Computed values

DFT-HSE06 gives a Ga dangling bond back-bonded to three N atoms near the interface of SiO₂ on the polar faces of GaN (0.7 Å into the GaN from interface 1, the Ga face, (0001), of GaN against SiO2, total charge 0, reaction: among the atoms of Ga-H + H′2, a step that breaks Ga-O, Ga-H and H-H and forms Ga-H and H-H) (remark: one path at one site in one model; the products have a lower arrangement; not checked against measurements) a reaction energy (final less initial state) of 0.57 eV. HSE06 ΔSCF predicts that an O atom (bonded to 1 N at 1.42 Å and 2 In at 2.17 to 2.23 Å; bonded to the added N; 6.9 Å into the amorphous In3GaZn2O8 from the other interface) at an O vacancy with added N (charge +4; spin moment 1 μB; 6.9 Å into the amorphous In3GaZn2O8 from the interface) in a stack of a-Al₂O₃/a-In₃GaZn₂O₈ stack (remark: atoms' shifts narrowly missed their lab check; one small model of the interface; the mean of any spin-split line; includes a wider rearrangement of the stack; an unsure alignment; atoms move off their sites) has a core-level O 1s binding-energy shift (relative to the mean line inside the amorphous In3GaZn2O8 without the defect) of 3.32 eV. CCSD(T)//ωB97X-D3(BJ) gives the gas-phase formation of Ta(SiH₃)(CH₃)₂Cl₂ and SiH₃CH₃ from Ta(CH₃)₃Cl₂ and Si₂H₆ by silylation (remark: not checked against measurements) a reaction enthalpy at 298 K of -0.6 kJ/mol. RPBE on rescaled PBEsol geometries gives the step along [0001] on the (10-10) surface of Co (P63/mmc) (unreconstructed, terrace ending in a close pair of planes, one layer high, from the vicinal (3-1-20) surface with terraces 6.1 Å wide, second lowest-energy edge termination in PBEsol, whose least coordinated atom is Co with 5 neighbours) (remark: such dipoles came out smaller than the few measured ones) a step dipole moment per period (positive if it lowers the work function) of 0.320 D. rev-vdW-DF2 predicts that an ordered monolayer of the aminosilane C15H35NSi (O-H* + R-SiMe2(NMe2) → O-SiMe2R* + HNMe2, R = undecyl) on (0001) face of 4H-SiC fully covered with OH, one on each surface Si atom (3.05 molecules/nm², 1 per cell) (remark: this kind of calculation missed its lab check; on the hexagonally stacked one of this polytype's two terraces; such changes were mostly too negative; the uncoated slab has two close forms, which differ in work function; the reference surface relaxed to a lower form) has a change in work function on coating (the step in the vacuum level, with no band bending) of -0.57 eV. r²SCAN with half a core hole gives the mean spectrum of 8 random O atoms in a-GaZnO (Ga:Zn = 1:1) (melt-quench model no. 1, without defects, 1 eV smearing, energy calibration from the experimental ZnO peak position) (remark: not checked against measurements; a learned potential made the glass) a peak cross-section of the O K-edge absorption (the only peak) of 1.07 Mb. r²SCAN on r²SCAN+rVV10 geometries predicts that a surface Hf atom (bonded to 4 O and 2 F, and to O of the adsorbate; 1.0 Å below the adsorbate-free surface's top heavy atom) beside intact adsorbed RuO4 on fluorinated monoclinic HfO2(001), with 7.6 bridging F per nm² (coverage 0.95 per nm²) (remark: one of several forms of this termination; the surface is metastable, as it has a lower form) has a Bader charge of Hf (ground state) of 2.67 e and a Bader charge of Hf (with the core hole, counting its charge) of 2.85 e. DFT-HSE06 predicts that Al_Zr in ordered Hf₀.₅Zr₀.₅O₂ (Pc) (μ_tot(q = 0) = 1 μB, μ_tot(q = -1) = 0 μB) (remark: the same atoms are lower as another defect; such energies were too low in their lab check) has a vertical emission energy if radiative (electron capture at charge 0) of 3.08 eV. ωB97X-D3(BJ) predicts that the gas-phase protolysis Pt(CH3)2(cod) + (CH3)3CNH2 → Pt((CH3)3CNH)(CH3)(cod) + CH4 (cod: 1,5-cyclooctadiene) has a H-C distance (new bond in the second product) of 1.10 Å and a H-C Mayer bond order (new bond in the second product) of 1.00. DFT-HSE06 predicts that a nearest-neighbor Mg_Si–Oᵢ pair in β-Si₃N₄ (charge -1, spin 1/2, about Cs symmetry, nucleus: N with 2 Si at 1.64 to 1.66 Å and 1 Mg at 1.92 Å, 2.75 Å from the atom with the most spin, mean of 2 alike) has an isotropic ¹⁴N hyperfine coupling a of 0.60 MHz, an axial ¹⁴N hyperfine coupling b (A∥ = a + 2b) of 1.10 MHz, a quadrupole coupling eQVzz/h of ¹⁴N of 1.54 MHz, a field-gradient asymmetry η of 0.18, a net spin on the atom (in its Voronoi cell) of 0.017 electrons and a net p spin on the atom (in its PAW sphere) of 0.012 electrons. rev-vdW-DF2 predicts that the band of the O-H stretch of hydrogen-bonded OH bonded to Al and Si (one mode per cell) at the reacting site after the step O-SiMe3* + AlMe3 → O-AlMe2* + SiMe4 (earlier: SiMe3(NMe2) binds at O-H and loses NMe2 as HNMe2) on α-cristobalite SiO₂(101) with a single-silanol density of 4.9 nm⁻² (supercell cross-section 1.6 nm²) (remark: not checked against measurements; the product may have lower forms) has an infrared intensity (per cell, field normal to the surface) of 0.2 km/mol. harmonic transition-state theory on optB88-vdW//rev-vdW-DF2 predicts that the dissociation of adsorbed CH₃C(CH₂)NCH into adsorbed CH₂C(CH₂)NCH and H on Ni/Si-terminated NiSi(010) (b < a < c setting) (remark: the same calculation in rev-vdW-DF2 missed its lab check on barriers) has a log10 of the forward rate constant in s⁻¹ (200 °C) of 3.5, a log10 of the forward rate constant in s⁻¹ (300 °C) of 5.1, a log10 of the forward rate constant in s⁻¹ (400 °C) of 6.3 and a log10 of the backward rate constant in s⁻¹ (300 °C, per site at unit coverages) of 5.4. RPBE gives interfacial Ge at coincident Mo(110)/Ru(0001) (one solute per 1.05 nm² of interface, lattice-matched at 15:16 surface cells with a 24.7° twist, mismatch strain of 3% and 0.9% taken up by Ru) (remark: not checked against measurements; an idealized interface, with no sites tried inside the Ru) a segregation energy from a substitutional site in bulk Mo (negative if bound) (most stable site) of -0.57 eV. DD-PBE0 on HSE06 geometries gives Zn on Ga's site next to a vacancy of Ga in wurtzite GaN (P63mc) (charge -1, spin 3/2, about C1 symmetry, nucleus: Zn with 4 N at 1.97 to 2.04 Å, part of the defect, 1.97 Å from the atom with the most spin) a quadrupole coupling eQVzz/h of ⁶⁷Zn of 10.0 MHz and a net spin on the atom (in its Voronoi cell) of 0.011 electrons. r²SCAN-D4//ωB97X-D3(BJ) gives the gas-phase dissociative electron attachment e⁻ + YCp2Br → YCpBr + Cp⁻ (remark: not checked against measurements) a thermochemical threshold energy at 0 K of 2.71 eV. collision-limit rate theory on CCSD(T)//ωB97X-D3(BJ) gives the vapor-phase ligand metathesis of Sc(C₂H₅)₂Br with Zn(C₂H₅)₂ giving Sc(C₂H₅)₃ and Zn(C₂H₅)Br (remark: not checked against measurements; no saddle was found, and the real rate may be far lower) a log10 of an upper bound on the rate constant in cm³ molecule⁻¹ s⁻¹ (100 °C, high-pressure limit) of -19.8, a log10 of an upper bound on the rate constant in cm³ molecule⁻¹ s⁻¹ (200 °C, high-pressure limit) of -17.5, a log10 of an upper bound on the rate constant in cm³ molecule⁻¹ s⁻¹ (300 °C, high-pressure limit) of -16.0 and a log10 of an upper bound on the rate constant in cm³ molecule⁻¹ s⁻¹ (400 °C, high-pressure limit) of -15.0.